Calculated properties

We ran Stillinger-Weber (force field) on Cd₄S₄SeZn (No. 8) and found that its bulk modulus B_0 is 62 GPa.
When Hf₂NiPtSn₂ (No. 160) is calculated with PET-OMat-S (machine-learned potential), the bulk modulus B_0 is 131 GPa.
When BiNaO₆TiZr (No. 8) is calculated with MACE-MPA-0 (machine-learned potential), the bulk modulus B_0 is 56 GPa.
When AsCo₈P₃ (No. 6) is calculated with PET-OMat-S (machine-learned potential), the bulk modulus B_0 is 190 GPa.
When AsHgNaSb₃Sc₃ (No. 160) is calculated with PET-OMat-S (machine-learned potential), the bulk modulus B_0 is 37 GPa.
We ran MACE-MPA-0 (machine-learned potential) on FeMnNi (No. 47) and found that its bulk modulus B_0 is 128 GPa.
When BiSbSeTe2 (R3m) is calculated with PET-OMat-S+D3(BJ) (machine-learned potential), the bulk modulus B_0 is 44 GPa.
We ran MEAM (force field) on NiPd (No. 187) and found that its bulk modulus B_0 is 185 GPa.
When FHfN (No. 31) is calculated with SevenNet-0 (machine-learned potential), the bulk modulus B_0 is 137 GPa.
We ran SevenNet-l3i5 (machine-learned potential) on TiW₆ (No. 12) and found that its bulk modulus B_0 is 270 GPa.
We ran PET-MAD-S 1.6 (machine-learned potential) on AlCd₂GaS₁₄Y₆ (No. 143) and found that its bulk modulus B_0 is 57 GPa.
We ran PET-OMAD-S (machine-learned potential) on TiTa2Si6 (C222) and found that its bulk modulus B_0 is 165 GPa.
When AlGa₄N₅ (No. 82) is calculated with PET-MAD-S 1.6 (machine-learned potential), the bulk modulus B_0 is 193 GPa.
When GePt₂SiTi₂ (No. 160) is calculated with PET-MAD-S 1.6 (machine-learned potential), the bulk modulus B_0 is 168 GPa.
We ran PET-OMat-S (machine-learned potential) on Co₂Fe₂Ni₃Pt (No. 107) and found that its bulk modulus B_0 is 176 GPa.
When C₃Hf₂Ti (No. 139) is calculated with GGA-PBEsol, the bulk modulus B_0 is 249 GPa.